At the RPBE ΔSCF on r2SCAN+rVV10 geometries level, a surface Ru atom (bonded to 9 Ru, and to C of the adsorbate; level with the adsorbate-free surface's top heavy atom; one of 2 alike) beside intact adsorbed Mo(C6H6)2 on bare Ru(0001) surface (surface concentration Γ = 0.99 nm⁻²) (remark: its lab check passed, but had no case like this; partly dissociated, with a bond stretched by over 18%; at best metastable, as a reacted form is lower) shows a core-level Ru 3d5/2 binding energy (from the Fermi level, calibrated to one measured line) of 279.69 eV and a core-level Ru 3d5/2 binding-energy shift (relative to the substrate's own line) of -0.31 eV.